Calculated properties

compound; symmetry; case; functional; result; lab value
rock-salt NbC; Fm-3m; (001) surface, 9.0 Å film; PBE; specific surface energy 1.44 J/m²; NbC (Fm-3m): mean surface energy = 2.35 J/m²
YB6; Pm-3m; neutral C_i, 28-atom supercell, Y-rich conditions; PBE; ΔEf 3.23 eV; -